Compound & Space group & Case & Functional & Remark & Marcus electron-capture barrier, q = -1 [eV] \\
\hline
diamond cubic silicon & Fd$\bar{3}$m & Al-vacancy pair ($\mathrm{Al_{Si}}$–$\mathrm{Vac_{Si}}$), net spin 2 μB at charge -1 and 1 μB at charge -2 & hybrid DFT (HSE06) & the spin is unsure; it has rearranged away from the named sites; such barriers missed their lab check, and real ones can be far lower & 0.07 \\